First-principles data

Crystal  System  Functional  Remark  ΔE_rxn per molecule (vs uncoated surface + gas, negative if favourable) [eV]  Grafting energy per unit area from the vapour onto the ungrafted surface (negative = favourable) [eV/nm²]  Work function of the unfunctionalized surface [eV]
clean Cu(111) single-crystal surface  ordered monolayer of the phosphonic acid C6H7O3P (R-PO(OH)2 → RPO3H* + ½ H2, R = phenyl), 1-molecule cell, 3.64 molecules/nm²  rev-vdW-DF2  not checked against measurements  -1.62  -5.9  5.07